{"compound": "Cr4 Mn1 S8 Zn1", "space_group": "F-43m, No. 216", "method": "HSE06 hybrid DFT", "calculated Eg [eV]": 1.85}
{"compound": "Fe3 Ho2 Mg1", "space_group": "R-3m, No. 166", "method": "r2SCAN meta-GGA", "ΔHf [eV per atom]": 0.11}
{"compound": "Cu3 Ge1 S4", "space_group": "I-42m, No. 121", "method": "G0W0 from r2SCAN", "hot-electron lifetime at 2 eV (G0W0) [fs]": 10.2, "G₀W₀ IMFP for 2 eV electrons [nm]": 2.6, "G₀W₀ IMFP for 5 eV electrons [nm]": 1.2, "hot-hole lifetime at 2 eV (G0W0) [fs]": 1.1, "G0W0 hole inelastic mean free path at 2 eV [nm]": 0.1}
{"compound": "Ge1 Rh1 Y2", "space_group": "Amm2, No. 38", "system": "spin-orbit: if heavy", "method": "r2SCAN meta-GGA", "line resistivity at 8 nm linewidth and 300 K (square cross-section, r2SCAN with any spin-orbit coupling correction) [uOhm cm]": 69.4}
{"compound": "Sm2Bi2Ti3O12", "space_group": "I4/mmm", "method": "r2SCAN meta-GGA", "density ρ [g/cm3]": 7.45, "energy relative to the most stable decomposition products [meV per atom]": 35}
{"compound": "Sr3Fe2O7", "space_group": "I4/mmm", "method": "r2SCAN meta-GGA", "ΔHf [eV per atom]": -2.44}
{"compound": "Zn3MoN4", "space_group": "Pmn21", "method": "phonons at Γ and the response to a field (r2SCAN)", "low-frequency dielectric constant used as input to AMSET": 14.0, "effective polar phonon energy [meV]": 66}
{"compound": "Ca2 O5 Y2", "space_group": "Cmce, No. 64", "system": "temperature: 300", "method": "Boltzmann equation in the hybrid HSE06", "average lattice thermal conductivity at 300 K from the Boltzmann transport equation (HSE06) [W/m-K]": 3.05, "phonon thermal conductivity κph in the direction where it is lowest, from the Boltzmann equation with HSE06 at 300 K [W/m-K]": 2.67, "HSE06 Boltzmann-transport lattice thermal conductivity anisotropy (highest/lowest direction) at 300 K": 1.22, "HSE06-BTE average phonon linewidth normalized by frequency at 300 K [%]": 4.02, "HSE06 BTE fraction of phonon thermal conductivity arising from intermode tunneling at 300 K [%]": 23.95}
{"compound": "Ba3CaIr2O9", "space_group": "P-3m1", "method": "r2SCAN meta-GGA", "ΔHf [eV per atom]": -2.21}
{"compound": "Cd1 Te2 Zn1", "space_group": "I-42d, No. 122", "method": "r2SCAN meta-GGA", "volume per atom [Å^3/atom]": 31.9}
{"compound": "Ca3Sn2O7", "space_group": "Cmc21", "method": "r2SCAN+rVV10", "volume per atom [Å^3/atom]": 12.9}
{"compound": "A15 Mo3Sn", "space_group": "Pm-3n, No. 223", "method": "the Boltzmann equation for a metal (on r2SCAN's electron-phonon coupling, with PBEsol's spin-orbit correction)", "electronic mean free path ℓ at T = 300 K from r²SCAN, with any spin–orbit coupling correction included [nm]": 5.6, "ρph(300 K) [uOhm cm]": 18.55, "r2SCAN Drude scattering time τ of electrons at 300 K, including any SOC correction [fs]": 9.5, "resistivity along the most resistive direction divided by that along the least resistive (r²SCAN, any spin-orbit correction included)": 1.00, "lowest principal value of ρe-ph at 300 K from r2SCAN with any correction for spin-orbit interaction [uOhm cm]": 18.55}
{"compound": "Al1 C2 Zr4", "space_group": "Cmcm, No. 63", "method": "r2SCAN meta-GGA", "compression modulus [GPa]": 152}
{"compound": "Gd2 Hg1 O4", "space_group": "P-3m1, No. 164", "system": "temperature: 300", "method": "Boltzmann equation in r2SCAN", "average frequency-normalised phonon linewidth at 300 K (Boltzmann transport, r2SCAN) [%]": 2.14, "off-diagonal share of the lattice thermal conductivity at 300 K from r2SCAN Boltzmann transport [%]": 1.83}
{"compound": "rock-salt ScS", "space_group": "Fm-3m, No. 225", "method": "phonons alone in r2SCAN, at 300 K", "electronic mean free path ℓ at T = 300 K from r²SCAN, with any spin–orbit coupling correction included [nm]": 2.8, "intrinsic (phonon-limited) resistivity ρe-ph at T = 300 K (r²SCAN plus SOC correction, if any) [uOhm cm]": 31.75}
{"compound": "SmMnSi", "space_group": "P4/nmm", "method": "r2SCAN meta-GGA", "density ρ [g/cm3]": 6.38, "energy relative to the most stable decomposition products [meV per atom]": -56, "electronic DOS g(EF) [per eV per atom]": 0.27}